{"formula": "TaEuBa2O6", "sg": "R-3", "case": "300 K", "xc": "DFT (r2SCAN)", "phonon frequency below which 50% of the heat is carried [cm⁻¹]": 105, "phonon frequency below which 90% of the heat is carried [cm⁻¹]": 330}
{"formula": "Cu2PO4", "sg": "P-1", "case": "300 K", "xc": "DFT (r2SCAN)", "anharmonic linewidth/frequency (heat-capacity-weighted, %)": 3.5}
{"formula": "cubic trivanadium silicide", "xc": "r2SCAN0", "formation energy [eV per atom]": -0.6, "observed": "formation enthalpy = -36 kcal/mol (298 K)"}
{"formula": "TiCr2Mn3", "sg": "P4/mmm", "xc": "r2SCAN + spin-orbit coupling", "orbital moment of Cr for c-axis magnetisation [Bohr magnetons]": -0.015, "orbital contribution to the Ti magnetic moment with spins oriented along the a axis [Bohr magnetons]": -0.013, "orbital contribution to the Cr magnetic moment with spins oriented along the a axis [Bohr magnetons]": -0.015}
{"formula": "α-cristobalite silicon(IV) oxide", "xc": "DFT (r2SCAN)", "∂Pa/∂T at constant strain at 300 K [MPa/K]": 0.26, "b-axis thermal pressure coefficient at 300 K [MPa/K]": 0.26, "temperature derivative of thermal pressure in the c direction at 300 K [MPa/K]": 0.69}
{"formula": "ZnPdIrHf", "sg": "I-4m2", "xc": "DFT (r2SCAN)", "main component Vzz of the EFG tensor at Hf [×10²¹ V/m²]": -5.08, "unsigned quadrupole coupling constant (QCC) of Hf [MHz]": 414, "frequency of the uppermost Hf NQR line [MHz]": 88.7, "main component Vzz of the EFG tensor at Ir [×10²¹ V/m²]": 3.67, "asymmetry parameter of the electric field gradient at Ir": 0.00}
{"formula": "Mg3V2O8 (magnesium orthovanadate)", "sg": "R-3m", "case": "Mo substituting for vanadium (Mo_{V}), in the growth environment that most promotes this defect", "xc": "r2SCAN with HSE06 band edges", "remark": "further charges may be stable", "defect formation energy at mid-gap [eV]": -0.21}
{"formula": "AuAs2", "sg": "C2/c", "xc": "DFT (r2SCAN)", "main component Vzz of the EFG tensor at Au [×10²¹ V/m²]": 33.7, "asymmetry parameter of the electric field gradient at Au": 0.15, "unsigned quadrupole coupling constant (QCC) of Au [MHz]": 446, "frequency of the uppermost Au NQR line [MHz]": 224}
{"formula": "Ga2Ir2NiCoTi2", "sg": "P-4m2", "xc": "r2SCAN + spin-orbit coupling", "orbital moment of Co for c-axis magnetisation [Bohr magnetons]": 0.031, "orbital contribution to the Co magnetic moment with spins oriented along the a axis [Bohr magnetons]": 0.033}
{"formula": "GdNa3F7", "sg": "P1", "xc": "r2SCAN shifted to the HSE06 gap", "long-wavelength refractive index": 1.61, "high-frequency dielectric constant": 2.66, "real refractive index (589 nm)": 1.81, "Δn(λ → ∞)": 0.607, "birefringence value (Δn) at λ = 589 nm": 1.170, "photon energy hν at the 1 per micron onset of direct absorption [eV]": 2.56}
{"formula": "Ag3Cs4F10", "sg": "I4/mmm", "xc": "DFT (r2SCAN)", "TCW [K]": 59}
{"formula": "LiI (lithium iodide)", "sg": "Fm-3m", "xc": "hybrid DFT (HSE06)", "zone-center TO phonon frequency [cm⁻¹]": 114, "observed": "zone-centre TO phonon = 144 cm⁻¹ (NaCl structure)"}
{"formula": "copper dialuminide (101) on top of Ca3BiN(100)", "xc": "r2SCAN+rVV10 with HSE06 band edges", "remark": "this method failed a lab check: a barrier's change between two metals on one substrate", "p-type Schottky barrier height [eV]": -0.02}
{"formula": "bismuth oxysulfide (110) deposited on GST(0001)", "xc": "r2SCAN+rVV10 with HSE06 band edges", "band offset CBM(film) − CBM(substrate) [eV]": 0.44}
{"formula": "Ir(001) on SiO2(111) (α-cristobalite structure)", "xc": "r2SCAN+rVV10", "remark": "this method failed a lab check: a work of adhesion's change between two substrates", "work of separation [J m-2]": 0.31, "work of adhesion (capped at twice the metal surface energy) [J m-2]": 0.31, "angle of contact [degrees]": 156}
{"formula": "Be3Pt/a-SiO2 gate stack", "xc": "DFT (r2SCAN)", "remark": "a learned potential made the glass", "unrelaxed work of adhesion [J m-2]": 2.124}
{"formula": "ScTe3", "sg": "Cmcm", "xc": "r2SCAN+rVV10", "daylight transmittance of a 10 nm film [%]": 32}
{"formula": "Hf2Co3Pt3", "sg": "Pmmm", "xc": "DFT (r2SCAN)", "main component Vzz of the EFG tensor at Hf [×10²¹ V/m²]": 3.80, "unsigned quadrupole coupling constant (QCC) of Hf [MHz]": 309, "frequency of the uppermost Hf NQR line [MHz]": 60.9}
{"formula": "Ag2Sr6O", "sg": "P21/c", "xc": "DFT (r2SCAN)", "net magnetization [μB per atom]": 0.0}
{"formula": "Zn4P6N12Te", "sg": "I-43m", "case": "600 K", "xc": "DFT (r2SCAN)", "phonon frequency below which 50% of the heat is carried [cm⁻¹]": 57, "phonon frequency below which 90% of the heat is carried [cm⁻¹]": 326}
{"formula": "GaAuY4O", "sg": "Cmcm", "case": "Mössbauer hyperfine parameters of 197Au", "xc": "DFT (r2SCAN)", "quadrupole splitting (QS) at the Au site [mm/s]": 5.49, "main component Vzz of the EFG tensor at Au [×10²¹ V/m²]": 51.7, "asymmetry parameter of the electric field gradient at Au": 0.04}
{"formula": "amorphous Ni66W34", "xc": "DFT (r2SCAN)", "remark": "a learned potential made the glass; the density missed its lab check", "Young's modulus of elasticity [GPa]": 155.720, "mean coordination by solid-angle shells": 12.240, "mean bond length by solid-angle shells [Å]": 2.592}
{"formula": "MnCo2KCl8", "sg": "R-3", "xc": "hybrid DFT (HSE06)", "calculated VBM–CBM gap [eV]": 0.3}
{"formula": "rock-salt chromium(III) nitride", "sg": "Fm-3m", "xc": "r2SCAN + spin-orbit coupling", "orbital moment of Cr for c-axis magnetisation [Bohr magnetons]": -0.019}